First-principles data

gas-phase dissociative ionization e⁻ + Se(OH)(OiPr) → Se(OiPr)⁺ + OH + 2 e⁻ by ωB97M-V//ωB97X-D3(BJ) (remark: not checked against measurements) => thermochemical threshold E_th(0 K) 11.22 eV
the gas-phase dissociative electron attachment e⁻ + Co(SiCl3)(CO)2 → Co(SiCl3)(CO)⁻ + CO by B2GP-PLYP-D3(BJ)//ωB97X-D3(BJ) (remark: not checked against measurements; a ground state's spin is unsure; spin-contaminated) => thermochemical threshold E_th(0 K) -1.08 eV